According to PBE, neutral Al on the Ga site (site 2 of 2) in Al2Ga2InSb5 [Cm] (30 atoms per supercell, pure elements as reference) has a ΔEf of 0.01 eV.